{"formula": "Cs8NiPt3As8", "sg": "C2/m", "xc": "HSE06", "computed band gap [eV]": 1.49}
{"formula": "SrSnF6", "sg": "P-31c", "xc": "HSE06", "computed band gap [eV]": 7.81}
{"formula": "Sr10Ca2Ga4Al10O32Te", "sg": "I-4", "xc": "HSE06", "computed band gap [eV]": 2.59}
{"formula": "Be2SnGe2As2Te", "sg": "P-4m2", "xc": "HSE06", "computed band gap [eV]": 0.59}
{"formula": "Tb7BiO12", "sg": "Pa-3", "xc": "HSE06", "remark": "4f levels left out", "computed band gap [eV]": 4.00}
{"formula": "KHgSnNb3S6", "sg": "P63", "xc": "HSE06", "computed band gap [eV]": 0.00}
{"formula": "perovskite ThTaN3", "xc": "HSE06", "computed band gap [eV]": 0.88}
{"formula": "In6Al6SbAs11", "sg": "P2221", "xc": "HSE06", "computed band gap [eV]": 1.36}
{"formula": "La3Bi2Ga3O12", "sg": "Ia-3d", "xc": "DD-r2SCANH with spin-orbit coupling", "computed band gap [eV]": 3.83}
{"formula": "M-type gadolinium orthotantalate", "sg": "C2/c", "xc": "HSE06", "computed band gap [eV]": 5.70}
{"formula": "Mn2TiO6", "sg": "Pnnm", "xc": "HSE06", "computed band gap [eV]": 2.34}
{"formula": "ordered ScGa0.5Al0.5O3", "sg": "P21/c", "xc": "HSE06", "computed band gap [eV]": 6.67}
{"formula": "Tl3PaF8", "sg": "I4/mcm", "xc": "PBE0", "computed band gap [eV]": 5.25}
{"formula": "LiIrSi2", "sg": "Cmcm", "xc": "r²SCAN", "computed band gap [eV]": 0.00}
{"formula": "NaAc3GeTe3", "sg": "I4132", "xc": "HSE06", "computed band gap [eV]": 0.71}
{"formula": "GaB31N32", "sg": "P-43m", "xc": "r²SCAN", "computed band gap [eV]": 4.88}
{"formula": "Cs2NaGdH6", "sg": "Fm-3m", "xc": "HSE06", "computed band gap [eV]": 3.62}
{"formula": "Bi2ZnTiMoO9", "sg": "Cm", "xc": "r2SCAN+rVV10", "computed band gap [eV]": 1.90}
{"formula": "Mg10Mn3O16", "sg": "C2/m", "xc": "r2SCANh", "computed band gap [eV]": 3.78}
{"formula": "Nb14BeAl6C7", "sg": "P63/m", "xc": "PBEsol", "computed band gap [eV]": 0.00}
{"formula": "stannic sulfide", "sg": "P-3c1", "xc": "HSE06", "computed band gap [eV]": 2.36, "experiment": "SnS2 (berndtite, P-3m1): band gap 2.1 eV"}
{"formula": "Ba24In15SbP32", "sg": "P1", "xc": "HSEsol", "computed band gap [eV]": 1.24}
{"formula": "YAlAs2", "sg": "I-42d", "xc": "HSE06+D3", "computed band gap [eV]": 0.44}
{"formula": "CeTbSe3", "sg": "Fddd", "xc": "HSE06", "remark": "4f levels left out", "computed band gap [eV]": 2.18}
{"formula": "Cd3As2O6", "sg": "C2/m", "xc": "r2SCANh", "computed band gap [eV]": 3.18}
{"formula": "GdBi30CrSe40S8", "sg": "P1", "xc": "r2SCAN+rVV10", "computed band gap [eV]": 0.45}
{"formula": "ScWN3", "sg": "R3c", "xc": "r²SCAN", "computed band gap [eV]": 1.81}
{"formula": "CdZnTe2", "sg": "I-42d", "xc": "HSE06", "computed band gap [eV]": 1.88}
{"formula": "La6Ac2O10NF", "sg": "Pm", "xc": "HSE06", "computed band gap [eV]": 3.83}
{"formula": "LaNiSb2", "sg": "P4/nmm", "xc": "r²SCAN", "computed band gap [eV]": 0.00}
{"formula": "TlPt2S3", "sg": "P-3m1", "xc": "HSE06", "computed band gap [eV]": 1.20}
{"formula": "TiWFe4Al2", "sg": "P4/mmm", "xc": "r2SCANh", "computed band gap [eV]": 0.72}